InGaZnO4 quenched into the amorphous state at 270 K ps⁻¹, Ga atom (bonded to 4 O at 1.82 to 1.89 Å), defect-free, quenched sample 2
functional: r2SCAN meta-GGA
remark: such values missed their lab check; a learned potential made the glass
C_Q (e²qQ/h) of ⁷¹Ga: 15.0 MHz
EFG asymmetry parameter η: 0.38